According to RPBE, the (0001) surface of Eu2In3Al (space group P3m1) has an adsorption energy of atomic nitrogen at the GGA-RPBE level of -0.31 eV. At the DFT (r2SCAN) level, BaIn (space group Pm-3m) (no spin) shows a mean atomic volume of 38.8 Å³ per atom. According to hybrid DFT (HSE06), ordered Ta₀.₅Nb₀.₅O₂ (space group I4₁) has a computed E_gap of 1.28 eV. At the r2SCAN+rVV10 level, ScPS₄ (space group P-1) shows a minimum eigenvalue of the hole effective-mass tensor of 1.10 mₑ, an effective hole mass mh* along the direction of largest mass of 2.73 mₑ, a magnitude of the exchange splitting of the valence band edge of 0.00 eV and a separation ΔE between the top valence band and the next lower band at the hole band edge of 0.33 eV.